Calculated properties

r2SCAN+rVV10//rev-vdW-DF2 gives SiClN(C(CH3)(NCH3))(CH3) on CoSi2(110) with mixed Co–Si termination (remark: the same calculation in rev-vdW-DF2 missed its lab check) a formation energy with respect to gaseous CH4, NH3, SiH4, HCl and H2 of 1.82 eV.

HSE06 (relaxed in HSE06) gives an H-occupied O vacancy in amorphous In-Ge oxide with In:Ge = 5:1 (mean over sites, E_F = E_c, versus ½O2 and ½H2) (remark: a learned potential made the glass; not checked against measurements; some of its traps are shallow in r2SCAN, and may ionise in a larger cell) an energy of formation for charge state -1 of 4.44 eV.

HISS gives vacant O site near the boundary between non-crystalline La2O3 and non-crystalline SiO2 (depth 4.1 Å in a-La2O3 from interface 1, site with 4 La bonds, Fermi level at the a-La2O3 valence-band maximum, referenced to O2 molecules) (remark: one site in one model; not checked against measurements) a formation energy for a defect charge of +1 of 1.69 eV.

rev-vdW-DF2 predicts that CC(O)CHC(CF)O adsorbate on Al/Cu-terminated η2-CuAl(001) slab (axes b < c < a) (remark: this method missed its lab check; the surface itself rearranges; some starts fell apart, so it may be short-lived) has an energy of formation from CH4(g), H2O(g), HF(g) and H2(g) of 7.02 eV.

HSE predicts that interstitial O in amorphous InGaZnO4 (at a site where it rests at charge 0 as a peroxide ion, with O bonded to Ga at 1.88 Å, Zn at 2.07 Å, and O bonded to Zn at 2.00 Å, Zn at 2.22 Å, Fermi level at the conduction band minimum, against ½O2) (remark: a learned potential made the glass; not checked against measurements, and a related check on crystals missed; a single hole may be bound too weakly; one site in one model; includes a lasting rearrangement of the glass; a lower form of another sort isn't counted) has an energy of formation for charge state -1 of 0.31 eV.

r2SCAN+rVV10//rev-vdW-DF2 gives atomic N adsorbed on Rh(111) precovered with 1.9 (EtCp) per nm² (1.57 nm² cell) (remark: the same calculation in rev-vdW-DF2 missed its lab check on clean surfaces; the slab's lower magnetic state isn't used) an E_f (vs. NH3(g), H2(g)) of 0.42 eV.

HISS gives interstitial O near the interface of amorphous SiO2 on amorphous InGaZnO4 (model 2) (4.0 Å into the amorphous InGaZnO4 from interface 2, bonded to 2 In + 1 Zn at charge +2, bonded to 2 In + 1 Zn at charge -2, Fermi level at the VBM of amorphous InGaZnO4, against O2 molecules) (remark: one site in one model; the defect moves or rebonds away from this site; not converged with the cell's size; not checked against measurements) a formation energy for a defect charge of -2 of 5.27 eV.

r2SCAN+rVV10//rev-vdW-DF2 predicts that SiH2CH3 adsorbed on Si-terminated MnP-type RhSi(011) (axes b < a < c) precovered with 4.4 CH2CHCH2 per nm² (1.58 nm² cell) (remark: the same calculation in rev-vdW-DF2 missed its lab check on clean surfaces) has a ΔE_form with CH4, SiH4 and H2 gases as the energy reference of -0.23 eV and a ΔΔE_ads vs. clean surface (positive = weaker binding) of 0.91 eV.